Simulation summary

With r²SCAN, we obtain for the point defect Au$_{\mathrm{Ru}}$ in tetragonal SrRu$_2$GeAs (I4mm) (1 in every 10 substituted) a cell parameter a of 4.233 angstrom, a lattice parameter c of 10.84 angstrom, an average distance from the impurity site to the 4 nearest atoms of 2.590 angstrom and a volume change per atom of 1.121 %.
Calculations on the neutral point defect V$_{\mathrm{Ir}}$ in cubic MgIrAgIn (F$\bar{4}$3m) (32-atom cell, μ$_i$ = μ$_i$(pure element)) with r²SCAN (remark: doubtful) yield an energy of formation of 0.23 eV.
Calculations on an orthorhombic AgPSe(100) slab (Pnma) (6.1 Å thick film) with HSE06 yield a mean density of states in a window of roughly ±0.2 eV centred on E$_F$ of 0.097 states/eV per atom.
Calculations on trigonal Zn$_3$S$_2$Se (P31m) with r²SCAN yield a cell parameter a of 6.703 angstrom and a lattice parameter c of 6.354 angstrom.
With r²SCAN, we obtain for the neutral point defect V$_{\mathrm{In}}$ (site 5 of 5) in monoclinic ordered In$_{0.625}$Al$_{0.375}$As (Pm) (32-atom supercell) a theoretical largest energy gap near the Fermi level of 0.725 eV and a theoretical gap between the highest occupied and lowest unoccupied levels of 0.000 eV.
Calculations on a monoclinic BaSnNb$_2$O$_8$(100) slab (C2/m) (9.0 Å thick film) with MACE-MPA-0 (machine-learned potential) yield a surface energy of 1.32 J/m².
Calculations on a neutral Zn vacancy (next to 7 Ga and 3 Zn) in LaZn5Ga7 (C2) (26-atom cell) with HSEsol yield a mean density of states in a window of roughly ±0.4 eV centred on E$_F$ of 0.293 states/eV per atom.
With r2SCAN+rVV10, we obtain for the point defect Pt$_{\mathrm{Pd}}$ (site 2 of 4) in tetragonal Pd$_9$Ni$_2$Te (P4/mmm) (1 in every 18 substituted) (remark: doubtful: the cells may be in different spin or electronic states, so their differences needn't come from the stated change) a mean density of states in a window of roughly ±0.4 eV centred on E$_F$ of 0.947 states/eV per atom, a spin polarization around the Fermi energy of -31.45 %, a net μ$_{spin}$ per cell of 8.419 μB and a highest spin magnetic moment among all atomic sites of 1.168 μB.
Calculations on tetragonal BaCaCuBiO$_5$ (P4mm) with r2SCAN+rVV10 (remark: doubtful) yield a mean density of states in a window of roughly ±0.4 eV centred on E$_F$ of 0.197 states/eV per atom.
Calculations on Si substituting for As (site 1 of 2) in Al2PAs (C222) (1 in 12) with PBEsol yield an energy of substitution of 2.26 eV.
With r²SCAN, we obtain for a cubic MgFeIr$_2$(110) slab (Fm$\bar{3}$m) (8.5 Å thick film) (remark: doubtful) a surface energy of 2.22 J/m².
With BEEF-vdW, we obtain for Zn4SeTe3 (Cm) an electron effective mass m* of 0.08 m_0.
With TM, we obtain for the point defect Sb$_{\mathrm{Sn}}$ (site 1 of 2) in orthorhombic CsRbMgSn (Amm2) (1 in every 8 substituted) a theoretical gap between the highest occupied and lowest unoccupied levels of 0.000 eV.
With MS0, we obtain for monoclinic FrRbO$_4$ (C2/m) (remark: doubtful: it includes the strain energy of another functional's geometry) a heat of formation of -0.81 eV/atom.
Calculations on W2MoSiC4 (P3m1) with r²SCAN yield a volume of 12.1 Å3/atom.
With SCAN, we obtain for an ultrathin sheet of ordered MoTe$_{1.5}$Se$_{0.5}$ (remark: doubtful) a valence band maximum below the vacuum level of 4.93 eV.
Calculations on a sheet of Ta2Mo3S10 (Cm) (1 layer) with r2SCAN+D3(BJ) yield an E$_{vac}$ − E$_F$ of 6.02 eV.
Calculations on a tetragonal Sn$_4$BiTe$_5$(110) slab (I4/m) (7.0 Å thick film) with HSE06 (remark: doubtful) yield an E$_{vac}$ − E$_F$ of 3.79 eV.
Calculations on the (010) surface of Sc3Ir2Co (Cmmm) (20.1 Å film) with HSE06 yield an E$_{vac}$ − E$_F$ of 3.88 eV.
Calculations on orthorhombic Ti$_3$AlP (Cmcm) with PBEsol yield a heat of formation of -0.63 eV/atom.
Calculations on a monoclinic ordered YSc$_{1.5}$Ga$_{0.5}$N$_3$(100) slab (C2/m) (13.7 Å thick film) with HISS yield an EA of 1.74 eV.
With r²SCAN, we obtain for monoclinic Ru$_5$Pt$_3$ (C2/m) a heat of formation of 0.06 eV/atom.
With optPBE-vdW, we obtain for tetragonal Mn$_2$PtGe (P4/mmm) a mean density of states in a window of roughly ±0.4 eV centred on E$_F$ of 0.849 states/eV per atom, a spin polarization around the Fermi energy of -32.80 % and a highest spin magnetic moment among all atomic sites of 3.055 μB.
Calculations on orthorhombic ordered Mo$_{0.75}$W$_{0.25}$S$_2$ (Imm2) with r2SCAN+D3(BJ) yield a heat of formation of -1.05 eV/atom.